ordered MgSi₀.₅Ge₀.₅O₃ (R3) by PW91 (remark: doubtful: it includes the strain energy of another functional's geometry) -> ΔH_mix relative to MgGeO₃ (R3̄) and MgSiO₃ (R3̄) 6.119 meV/atom